Simulation summary

When Y7PdBr12 (R-3) is calculated with HSE06, the calculated bandgap is 0.52 eV.

We ran r2SCAN on tetragonal Sc2Ni4Pd2B (P4/mmm) and found that its R at λ = 450 nm is 49 %, its R at λ = 550 nm is 61 %, its R at λ = 633 nm is 59 % and its R at λ = 650 nm is 59 %.

When cubic LaPtSi (P213) is calculated with r2SCAN, the principal component of the electric field gradient at the lanthanum site is 1.37 ×10²¹ V/m², the EFG asymmetry parameter η at the La site is 0.00, the abs(C_Q) for La is 6.83 MHz, the max. NQR freq. (La) is 1.46 MHz, the principal component of the electric field gradient at the silicon site is 1.01 ×10²¹ V/m² and the EFG asymmetry parameter η at the Si site is 0.00.

When orthorhombic YZr2 (Cmcm) is calculated with r2SCAN, the 4d orbital population per Y atom (occupied states) is 2.2, the Y 4d-band center vs. E_F (occupied states) is -1.06 eV, the 4d orbital population per Zr atom (occupied states) is 3.0 and the Zr 4d-band center vs. E_F (occupied states) is -1.23 eV.